Computed values

delta′-NbN (#194), substitutional Hf impurity at the Nb site (Hf$_\text{Nb}$), on 1 of 18 sublattice sites; MACE-MPA-0 (machine-learned potential); substitution energy: -1.31 eV
AgHg2InS4 (Cm), Al substituting for Hg (site 1 of 2), 1 in 8; DFT (PBEsol); substitution energy: -1.38 eV
monoclinic InAl$_{2}$BP$_{4}$ (#5), substitutional Si impurity at the B site (Si$_\text{B}$), on 1 of 6 sublattice sites; r2SCAN meta-GGA; substitution energy: -0.70 eV
2Ha-TaSe$_{2}$, substitutional Sn impurity at the Ta site (Sn$_\text{Ta}$), on 1 of 8 sublattice sites; SG4 (remark: doubtful: it includes the strain energy of another functional's geometry); substitution energy: 3.25 eV
tetragonal YGaAl$_{2}$ (#123), substitutional Pb impurity at the Al site (Pb$_\text{Al}$), on 1 of 16 sublattice sites; MACE-MPA-0 (machine-learned potential); substitution energy: 0.58 eV
chalcopyrite CdGeP$_{2}$, substitutional Pb impurity at the Ge site (Pb$_\text{Ge}$), on 1 of 8 sublattice sites; r2SCAN meta-GGA; substitution energy: 0.93 eV
monoclinic Ti$_{3}$Ni$_{4}$Si$_{4}$ (#12), substitutional Zr impurity at the Ti site (Zr$_\text{Ti}$) (6-fold site), on 1 of 9 sublattice sites; r²SCAN+rVV10; substitution energy: -0.68 eV
trigonal Pb$_{6}$SSe$_{2}$Te$_{3}$ (#156), substitutional Br impurity at the Se site (Br$_\text{Se}$) (site 2 of 2), on 1 of 8 sublattice sites; DFT-LDA (remark: doubtful: it includes the strain energy of another functional's geometry); substitution energy: -0.58 eV
monoclinic Nb$_{6}$C$_{5}$, substitutional In impurity at the Nb site (In$_\text{Nb}$) (site 1 of 2), on 1 of 18 sublattice sites; r²SCAN+SOC (remark: doubtful: it includes the strain energy of another functional's geometry); substitution energy: 4.52 eV
infinite-layer CaCuO$_{2}$, substitutional Te impurity at the Cu site (Te$_\text{Cu}$), on 1 of 8 sublattice sites; r2SCAN meta-GGA (remark: doubtful); substitution energy: 1.13 eV
tetragonal Mg$_{7}$Sn (#139), substitutional Bi impurity at the Sn site (Bi$_\text{Sn}$), on 1 of 9 sublattice sites; DFT-LDA (remark: doubtful: it includes the strain energy of another functional's geometry); substitution energy: 0.14 eV
wurtzite ZnO (P63mc), Na substituting for Zn, 1 in 18; MACE-MPA-0 (machine-learned potential); substitution energy: 0.43 eV
tetragonal BaZn$_{2}$Ga$_{6}$ (#123), substitutional Ge impurity at the Ga site (Ge$_\text{Ga}$) (10-fold site), on 1 of 24 sublattice sites; DFT-LDA (remark: doubtful: it includes the strain energy of another functional's geometry); substitution energy: 0.36 eV
hexagonal TaN (#189), substitutional Lu impurity at the Ta site (Lu$_\text{Ta}$) (6-fold site), on 1 of 18 sublattice sites; r²SCAN+rVV10 (remark: doubtful: it includes the strain energy of another functional's geometry); substitution energy: -0.82 eV
α-TeO$_{2}$ (#92), substitutional Cd impurity at the Te site (Cd$_\text{Te}$), on 1 of 16 sublattice sites; r2SCAN meta-GGA; substitution energy: 2.31 eV
VWRh6 (P-6m2), Nb substituting for V, 1 in 6; HSE06 hybrid DFT (remark: doubtful: it includes the strain energy of another functional's geometry); substitution energy: -0.77 eV
cubic AuNiSb (#216), substitutional Ag impurity at the Au site (Ag$_\text{Au}$), on 1 of 8 sublattice sites; SCAN+rVV10; substitution energy: 0.23 eV
Hf3Ge (P1), Al substituting for Ge, 1 in 8; DFT (PBEsol); substitution energy: 1.49 eV
orthorhombic Ag$_{2}$CdSnS$_{4}$ (#31), substitutional Zn impurity at the Ag site (Zn$_\text{Ag}$), on 1 of 8 sublattice sites; SevenNet-0 (machine-learned potential); substitution energy: -1.14 eV
Ba2PtCuZn6 (R-3m), Cd substituting for Zn, 1 in 18; SevenNet-0 (machine-learned potential); substitution energy: 0.09 eV
orthorhombic SnGe$_{2}$Si$_{5}$ (#38), substitutional C impurity at the Sn site (C$_\text{Sn}$), on 1 of 4 sublattice sites; r²SCAN+SOC (remark: doubtful: it includes the strain energy of another functional's geometry); substitution energy: 0.84 eV
trigonal Sc$_{3}$Cu$_{3}$SiGe$_{2}$ (#157), substitutional Au impurity at the Cu site (Au$_\text{Cu}$), on 1 of 9 sublattice sites; r2SCAN meta-GGA; substitution energy: -0.23 eV
rhombohedral VIn$_{2}$AlO$_{6}$ (#146), substitutional Mn impurity at the vanadium site (Mn$_\text{V}$), on 1 of 4 sublattice sites; r²SCAN+rVV10; substitution energy: 1.61 eV
Sn4Si4CGe7 (P1), Sb substituting for Si (site 4 of 4), 1 in 8; optB88-vdW; substitution energy: 0.65 eV